Computed values

LaPdGa6(1 0 2) surface (#123), Ga termination above Ga and Ga
functional: DFT-r2SCAN
outer atoms move out from slab middle (Ga): -0.43 Å

Y2(CN2)3 (R-3c), Mg on Y's site
functional: r²SCAN with HSE06 band edges
remark: further charges may be stable
unpaired electrons (charge 0): 1
unpaired electrons (charge -1): 0.00

M'-type lutetium tantalate, migration of the lutetium vacancy, ion charge: 3, path: the easiest
functional: HSE06 on a learned potential's paths
migration barrier: 2.54 eV

YHI2 (#160)
functional: r²SCAN+rVV10
exfoliation energy: 14.9 meV/Å²
exfoliation energy: 51 meV/atom
layer ionisation energy: 6.35 eV

HfTiAs2(0001) surface (#186), a half-occupied layer of As termination above Hf
functional: DFT-r2SCAN
work function: 5.23 eV

ScxY1−xSe (x = 0.5) (#225), disordered solid solution
functional: DFT-r2SCAN
mean nearest neighbour distances (Sc–Se): 2.77 Å
mean nearest neighbour distances (Y–Se): 2.85 Å

CaF2 (calcium fluoride) (#62), fluorine vacancy, on the 4c site with fractional coordinates (0.48, 0.25, 0.84)
functional: r²SCAN with HSE06 band edges
zero phonon line (hole capture at charge 0): 7.39 eV
relaxation energy (hole capture at charge 0): 1.84 eV
mean phonon energy (hole capture at charge 0): 40 meV
lower bound on the Huang Rhys factor (hole capture at charge 0): 45.9
classical barrier to nonradiative capture (hole capture at charge 0): 4.19 eV
emission peak if radiative (hole capture at charge 0): 5.55 eV

LaIrSi3 (#107), neutral silicon vacancy, lattice site 2a (0 0 0.59), μ_Si at the Si-rich limit
functional: DFT-r2SCAN
unrelaxed formation energy: 2.15 eV
change of net moment: 0.0 μB